Computed values

formula, space group, method, remark, wavenumber of the lowest-lying optical phonon at the Brillouin zone centre (negative if imaginary) [cm⁻¹]
monoclinic TaPV2O10, "Pm, monoclinic", CHGNet 0.3.0 (machine-learned potential), doubtful: it relaxed to a cell whose proportions differ from the given one's by over 8%, -542.0